Simulation summary

- SrAl2SnO6 in P4/mmm, #123: AM05 density of electronic states g(E) within roughly 0.2 eV on either side of the Fermi level 0.272 states/eV per atom
- Co2Ag2Ir3 in Cm, #8, -0.8% equibiaxial strain in (001): HSE06 (remark: doubtful: it relaxed to a cell whose proportions differ from the given one's by over 8%) density of electronic states g(E) within roughly 0.2 eV on either side of the Fermi level 0.317 states/eV per atom, spin polarisation of the electronic states near the Fermi level -2.81 %, largest on-site spin moment 2.341 μB, energy relative to the unstrained structure 1.628 meV per atom, average of the two in-plane principal stresses (tension taken as positive) -2.265 GPa